- clean monoclinic ZrO₂(-111) slab, Si atom (bonded to O and 3 C) of intact adsorbed SiMe3(OMe), coverage 0.75 per nm²: r2SCAN+rVV10 (remark: at best metastable, as a reacted form is lower) Si–O bond length 1.70 Å, d_min(Si–C) 1.85 Å, longest Si–C bond length 1.86 Å, perpendicular height above the outermost heavy atom of the adsorbate-free substrate 2.5 Å
- Si₀.₅Ge₀.₅(100) surface with OH bound to the Si atom and H to the Ge atom of each dimer, on alternating sides of the row, surface Si atom (bonded to O, Si and Ge, and to O of the adsorbate; 1.4 Å below the adsorbate-free surface's top heavy atom) beside reacted RuO4 (split into O2Ru (on Ge and Si), O (on Si) and O (on Ge and Si)), coverage 0.82 per nm²: r2SCAN+rVV10 (remark: one random arrangement of the alloy; other products may be lower) Si–O bond length 1.64 Å, length of the Si–Si bond 2.37 Å, Si–Ge bond length 2.37 Å, bond length between surface Si and adsorbate O 1.63 Å
- ordered Hf₀.₅Zr₀.₅O₂ (Pc, no. 7), vacancy–silicon complex (v_Hf–Si_Hf), polar orthorhombic phase, Hf and Zr in alternate (001) planes, charge -4, C1 symmetry: r²SCAN length of the shortest Si–O bond at the defect center 1.582 Å, total spin moment m_spin 0 Bohr magnetons